First-principles data

AsCu$_{2}$LiS$_{4}$ in I-42m / HSE / ΔH<sub>f</sub> -0.52 eV/atom